formula  symmetry  functional  result
orthorhombic Ga₃HfY  Cmcm, No. 63  r2SCAN  resistivity times mean free path along worst axis 55.9 ×10⁻¹⁶ Ω m²
monoclinic InAuMg₃  C2/m, No. 12  r2SCAN  resistivity times mean free path along worst axis 20.2 ×10⁻¹⁶ Ω m²
HfPdPtCu  I-4m2  r2SCAN  resistivity times mean free path along worst axis 19.0 ×10⁻¹⁶ Ω m²
CaGa8  I4/mmm  r2SCAN  resistivity times mean free path along worst axis 14.1 ×10⁻¹⁶ Ω m²
orthorhombic Al₄NiLa  Pmma, No. 51  r2SCAN  resistivity times mean free path along worst axis 22.5 ×10⁻¹⁶ Ω m²
La4CoCu3  Pmm2  r2SCAN  resistivity times mean free path along worst axis 27.6 ×10⁻¹⁶ Ω m²; spin polarisation of current -4 %
hexagonal Al₂AuPdTi₂  P6̄m2, No. 187  r2SCAN  resistivity times mean free path along worst axis 22.3 ×10⁻¹⁶ Ω m²; spin polarisation of current -42 %
monoclinic Sc₆CS₅  C2/m, No. 12  r2SCAN  resistivity times mean free path along worst axis 17.9 ×10⁻¹⁶ Ω m²